DFT results

Ti4NbN5 in C2/m
functional: PBE
volume per atom: 9.8 Å³ per atom

TaW7 in P2/m, -0.75% uniaxial strain along [001]
functional: EAM (force field)
elastic strain energy: 1.057 meV per atom
uniaxial stress σ (positive in tension): -2.820 GPa

P in Cmce, at 2 GPa
functional: PBE+D3(BJ)
change in cell volume: -6.749 %

Ca2Si2AsP2Cl3 in Cm
functional: MACE-MPA-0 (machine-learned potential)
volume per atom: 25.2 Å³ per atom